DFT results

1. aqueous conversion of [Ce(NH3)(OH)(H2O)7]³⁺ (capped square antiprismatic, singlet) to [Ce(NH3)(OH)(H2O)5]³⁺ (capped trigonal prismatic, singlet), H₂O(l) used to balance the equation: r2SCAN-D4/SMD//B3LYP-D4 with no outer waters (remark: not checked against measurements) standard Gibbs energy change at 25 °C 5.7 kJ/mol
2. a-HfAl$_2$O$_5$, reaction Al-O + H2O → Al-OH + H-O of one molecule with one Al-O bond, one representative bond of length 1.96 Å between the attacked Al (bound to 6 O) and the departing O (bound to 4 Al, at 92°, 102° and 166° to the bond): PBE0-D3(BJ) on r2SCAN+rVV10 geometries (remark: a learned potential made the glass; the molecule falls apart with no barrier) calculated gap of the cell at Γ (in the product) 6.53 eV
3. InGaZnO4 (P2/m), Li on Zn's site, Ga and Zn ordered in rows, charge +1, spin 1, about C1 symmetry, nucleus: O with 1 Li at 1.95 Å and 3 In at 2.14 to 2.16 Å, 2.83 Å from the atom with the most spin: r2SCAN on HSE06 geometries (remark: in a test radical the isotropic part was over 25% off the all-electron value) isotropic ¹⁷O hyperfine coupling a -7.80 MHz, axial ¹⁷O hyperfine coupling b (A∥ = a + 2b) 4.84 MHz
4. pristine α-Al$_2$O$_3$(0001), O atom (bonded to C, and to Al of the surface; accepting an H bond from O) of intact adsorbed acetylacetone (enol), surface coverage 0.73 nm⁻²: r2SCAN ΔSCF on r2SCAN+rVV10 geometries (remark: not checked against measurements; at best metastable, as a reacted form is lower; less sure, as electrons probably drifted into a level that the hole pulls down) core-level O 1s binding-energy shift (relative to O bonded to C in gaseous Hacac) 0.79 eV, final-state (screening) part of the O 1s shift (relative to O bonded to C in gaseous Hacac) -1.06 eV
5. CH$_2$N/Mo(111): RPBE//rev-vdW-DF2 (remark: the same calculation in rev-vdW-DF2 missed its lab check) formation energy (against CH4(g), NH3(g) and H2(g)) 1.14 eV
6. Ru(0001) surface with a 1/4 ML p(2×2) oxygen adlayer in hcp hollow sites, Si atom (bonded to 3 H and N; Si-N 1.78 Å) of intact adsorbed trisilylamine, surface coverage 0.99 nm⁻²: r2SCAN on r2SCAN+rVV10 geometries (remark: at best metastable, as a reacted form is lower) Bader charge of Si (ground state) 2.72 e, Bader charge of Si (with the core hole, counting its charge) 1.92 e, adsorbate's gain of Bader electrons with the core hole (which overstates the charge transfer) 0.46
7. LuRuB4 (Pbam), axes c < a < b: DFT-r2SCAN lattice constant a 5.894 Å, lattice constant b 11.392 Å, lattice constant c 3.500 Å
8. O on N's site in a stack of monoclinic HfO2(010) between TiN(001) electrodes with 3.7 more O per nm², at interface 1, in the electrode monolayer next to the oxide, with 5 Ti–defect bonds, 9.4×10¹³ cm⁻²: DFT-r2SCAN (remark: one site in one model; only its sign was checked against measurements) shift of the electron barrier (positive if the effective work function rises) -0.02 eV
9. 8-formula-unit anatase TiO$_2$ cell containing 2 Al_Ti and 1 oxygen vacancy (V_O), energetically most favorable arrangement found, stress-free cell (P$\bar{1}$), referred to ideal anatase axes with a ≤ b, mechanically clamped single-domain response at 0 K: r2SCAN+rVV10 with PBEsol's Born charges and ε∞ (remark: this method missed its lab check; the anatase cell is partly reconstructed; a lower form of the anatase cell exists) lowest principal static permittivity 14.2, middle principal static permittivity 18.6, highest principal static permittivity 22.5
10. amorphous SiO2 with 4.1 OH per nm², band of the antisymmetric deformation of CH3 bonded to O (4 modes per cell) at the reacting site after the step O-H* + SiPh(OMe)3 → O-SiPh(OMe)2* + MeOH, 1.5 nm² cell: DFT-PBEsol (remark: not checked against measurements; one small patch, and a learned potential made the glass; the product may have lower forms; rough, from few k-points) infrared intensity (per cell, summed over both in-plane directions) 20 km/mol
11. the first transition state in the aqueous cleavage of the Si-Si bond of Si(SiH3)(OH)2-SiH3 (a cluster model of silicon) by HF with acetic acid, 3 further explicit waters, etchant at 1 mol/L, its parts already together, associative path; at this point: Si-F forms: ωB97M-V/SMD//B3LYP-D4 Si-Si Wiberg bond order (bond to the leaving group) 0.93, intrinsic atomic orbital charge on the central Si 1.07 e, intrinsic atomic orbital charge on the leaving Si 0.34 e, Si-F Wiberg bond order (forming bond) 0.18
12. reaction MoO$_2$(NH$_2$)$_2$(g) → MoO(NH$_2$)$_2$(g) + O(g): ωB97M-V//ωB97X-D3(BJ) (remark: not checked against measurements; a ground state's spin is unsure) bond dissociation energy at 0 K 6.45 eV